DFT results

According to r2SCAN+rVV10, the etch step (*O)2SiF2 + H2O(g) → (*O)SiF2(OH) + *OH (H2O breaking the Si-O back bond) on α-quartz SiO₂(0001) at a coverage of 9.7 F nm⁻² (computational cell spanning 1.44 nm² in the surface plane) has a length of the newly formed Si–O bond in the product of 1.62 Å and a length of the newly formed O–H bond in the product of 0.98 Å.